Simulation summary

Sr2TiRuO6 (P4/mmm) by GGA-PBE => density of states within about 0.2 eV of the Fermi level 0.387 states/eV per atom
SnSiGe2 (R3m), biaxially strained by -1% in the (10-10) plane by GGA-PBEsol => density of states within about 0.2 eV of the Fermi level 0.066 states/eV per atom, energy relative to the unstrained cell 2.238 meV/atom, mean in-plane stress, positive in tension -1.343 GPa